Calculated properties

We ran r2SCAN on HSE06 geometries on Zr on Si's site in β-Si3N4 (P63/m) (charge -1, spin 1/2, about Cs symmetry) and found that its total spin-up minus spin-down population of the N atoms is 0.28 electrons, its total spin-up minus spin-down population of the Si atoms is 0.26 electrons and its total spin-up minus spin-down population of the Zr atoms is 0.47 electrons.